Calculated properties

monoclinic zirconium(IV) oxide (P21/c), nearest-neighbor Cl(O)–Hf(Zr) pair, charge 0, spin 1/2, on the O site with 3 Zr at a mean 2.09 Å, about C1 symmetry, nucleus: Zr with 7 O at 2.06 to 2.29 Å, 5.58 Å from the atom with the most spin | hybrid DFT (HSE06) (remark: hardly checked against measurements for such a metal; much of the isotropic part may be the PAW potential's error; the isotropic part is numerically unsure by about 3 MHz; the orbital term is left out, and may be large; the isotropic part lacks core polarization) | smallest-magnitude principal value of the ⁹¹Zr hyperfine tensor -4.91 MHz | ⁹¹Zr principal hyperfine coupling constant of intermediate magnitude -5.65 MHz | zirconium-91 principal hyperfine coupling (largest in magnitude) -5.97 MHz